MACE-MPA-0 (machine-learned potential) predicts that LaY2TaO7 (Cmcm) has an E_form of -3.6 eV atom⁻¹.

PBE0@PBE gives tetragonal LiAlO2 (lithium aluminate) (P41212) a calculated direct gap Eg,dir of 7.205 eV.

LDA predicts that a two-dimensional (2D) nanosheet of rhombohedral GeSb2Se4 (R3m) (1L nanosheet) (remark: doubtful) has an IP of 5.9 eV.

PW91 predicts that the (10-10) surface of AlN (aluminum nitride) (thickness t = 13.5 Å) has a calculated direct gap Eg,dir of 2.759 eV. Experimentally, bulk AlN (wurtzite, P63mc) has a band gap of 6.0 eV (300 K).